First-principles data

chalcopyrite beryllium silicon nitride by r²SCAN => K0 238 GPa
Y2PtZn (P21/m) by r²SCAN => K0 82 GPa
cesium superoxide (C2/m) by r²SCAN => K0 20 GPa
C14H7O3N2Cl2F (P-1) by r2SCAN+D4 => K0 11 GPa